Computed values

Task: estimate the transition-state theory on optB88-vdW//r2SCAN+rVV10 result for tricarbonyl(2,3-dimethylbutadiene)ruthenium adsorbed on a-HfO<sub>2</sub> (F coverage: 6.7 nm⁻²) (1.19 nm² cell, gas at 10 Pa) (remark: not checked against measurements; one patch of a glass that a learned potential made; the slab has a lower form).
Answer: lg θ<sub>eq</sub> for molecular adsorption at 250 °C, with no reactions considered -4.1

Q: What does r2SCAN+rVV10 give for W(CO)6 adsorbed on a full inhibitor layer of aniline (bound by aniline → C6H6N* + ½ H2; 4.5 per nm²), less one molecule per cell, on pristine TiN(100) (1.78 nm² cell)?
A: The d<sub>min</sub>(O_molecule–H_inhibitor) is 2.46 angstrom and the total Bader charge of the adsorbed molecule is -0.05 e.

Q: What does transition-state theory on HSE06-D3(BJ)//r2SCAN+rVV10 give for the reaction O-H* + NiCp2 → O-Ni(C5H5)* + CpH (NiCp2 = bis(cyclopentadienyl)nickel) at a full inhibitor layer of (dimethylamino)trimethylsilane (bound by SiMe3(NMe2) + H* → SiC3H9* + C2H7N; 0.7 per nm²) on methylated amorphous SiO2 (a model of SiOCH), with 2.8 Si-CH3 and 1.4 OH per nm² (1.45 nm² cell, gas at 10 Pa) (remark: not checked against measurements; one patch of a glass that a learned potential made; the slab may have a lower form; with estimated vibrations)?
A: The activation energy for reaction out of the adsorbed state from the Arrhenius equation at 250 °C is 1.69 eV, the log10(k/s⁻¹) from the adsorbed state at 250 °C is -4.5, the log10 of the rate constant of the reverse reaction in s⁻¹ at 250 °C is 8.3 and the base-10 logarithm of the reactive sticking coefficient, 250 °C is -15.4.

Q: What does transition-state theory on rev-vdW-DF2//r2SCAN+rVV10 give for the reaction CoCp(CO)2 → Co(CO)2* + C5H5* (CoCp(CO)2 = dicarbonyl(cyclopentadienyl)cobalt) at a full inhibitor layer of butanethiol (bound by BuSH → C4H9S* + ½ H2; 6.1 per nm²) on bare Cu(111) (1.48 nm² cell, gas at 10 Pa) (remark: not checked against measurements; a structure isn't fully relaxed; from a constrained structure, not a true saddle; the inhibitors move aside, over an unknown barrier; with estimated vibrations)?
A: The log10(k/s⁻¹) from the adsorbed state at 250 °C is -50.1.

Task: estimate the transition-state theory on optB88-vdW//r2SCAN+rVV10 result for the reaction MoCp2H2 → MoH(C5H5)2* + H* (MoCp2H2 = bis(cyclopentadienyl)dihydridomolybdenum) at a full inhibitor layer of bis(dimethylamino)dimethylsilane (bound by SiMe2(NMe2)2 → SiC4H12N* + C2H6N*; 1.3 per nm²) on bare W(110) (1.48 nm² cell, gas at 10 Pa) (remark: not checked against measurements; assumes that the H is carried off; from a constrained structure, not a true saddle; the inhibitors move aside, over an unknown barrier; the top may be a constrained point on the way into the layer; with estimated vibrations).
Answer: log10 of the site-normalized net reaction rate in s⁻¹ at 150 °C, with competing channels neglected -18.7, log10 of the site-normalized net reaction rate in s⁻¹ at 250 °C, with competing channels neglected -15.2 and log10 of the site-normalized net reaction rate in s⁻¹ at 350 °C, with competing channels neglected -12.8

Task: estimate the transition-state theory on optB88-vdW//r2SCAN+rVV10 result for the reaction MoCl5 → MoCl4* + Cl* at a full inhibitor layer of aniline (bound by aniline → C6H6N* + ½ H2; 3.3 per nm²) on clean Ru(10-10) (0.92 nm² cell, gas at 10 Pa) (remark: not checked against measurements; each molecule is taken to wait as the bound ion; its electronic state is in doubt; r2SCAN+rVV10's magnetism here may be an artefact; the adsorbed precursor is ionized, so this holds only at about one per cell; the inhibitors move aside, over an unknown barrier; the product can fall back, so it assumes a further step that takes 1 s; with estimated vibrations).
Answer: log10 of the site-normalized net reaction rate in s⁻¹ at 250 °C, with competing channels neglected -11.3, log10 of the site-normalized net reaction rate in s⁻¹ at 400 °C, with competing channels neglected -9.5 and log10 of the site-normalized net reaction rate in s⁻¹ at 550 °C, with competing channels neglected -10.3